First-principles data

Crystal  Space group  Method  Remark  Mixing energy relative to CsRbTe and CsRbSe in the P4/nmm structure [meV/atom]
Cs2Rb2TeSe  Imma, No. 74  optB88-vdW  doubtful: it includes the strain energy of another functional's geometry  5.160